LAK ΔSCF on r2SCAN geometries predicts that an O atom (neighbours Ga at 1.84 Å (which has 4 O), Ga at 1.91 Å (4 O), Ga at 1.96 Å (4 O)) in non-crystalline InGaZnO₄ formed by cooling at 270 kelvin per picosecond (undefected host, quenched structure no. 3) (remark: not checked against measurements; a learned potential made the glass) has a ΔEB(O 1s) with respect to the pristine-film O average of 1.18 eV.
GGA-PBEsol predicts that Mg-Si co-doped wurtzite GaN with 25% Mg and 25% Si on the cation sites (zero stress, one Ga₂₄Mg₁₂Si₁₂N₄₈ special quasirandom structure (SQS)) (remark: not checked against measurements) has a kt^2 of 3.6 %.